DFT results

## triclinic SrCl$_4$ [#2], (100) surface, slab thickness = 10.2 Å
r²SCAN results
theoretical direct band gap: 2.778 eV

## In4GaAs2Sb3 [I-4m2], (100) surface, 6.7 Å film
HSE results
theoretical direct band gap: 0.725 eV

## monoclinic SrScAgTe$_3$ [#11], (001) surface, slab thickness = 9.5 Å
HSE results
theoretical direct band gap: 1.710 eV

## monoclinic CdC$_4$N$_2$H$_4$Cl$_2$ [#12]
HISS results
theoretical direct band gap: 4.731 eV

## trigonal InGeS$_3$ [#162], two-dimensional (2D) nanosheet, layer count 4
HSE06+D3 results
theoretical direct band gap: 2.772 eV

## rhombohedral Sr$_2$AsI [#166], (11$\bar{2}$0) surface, slab thickness = 4.6 Å
HSE results
theoretical direct band gap: 1.864 eV

## CaPb4S5 [Immm], (100) surface, 8.3 Å film
HSE results
theoretical direct band gap: 2.360 eV

## In2Te5(II) [C2/c], sheet, 3 layers
MS-PBEl results
theoretical direct band gap: 1.110 eV

## rhombohedral SnGeSeTe [#160], (11$\bar{2}$0) surface, slab thickness = 6.3 Å
WC results
theoretical direct band gap: 0.861 eV

## orthorhombic Cd$_2$HgTe$_3$ [#31]
sX-LDA results
theoretical direct band gap: 0.627 eV

## TiSiC2 [P3m1], (11-20) surface, 4.9 Å film
GGA-PBEsol results
theoretical direct band gap: 0.546 eV

## monoclinic CuCd$_2$GaS$_4$ [#8], (010) surface, slab thickness = 9.7 Å
r²SCAN results
theoretical direct band gap: 1.109 eV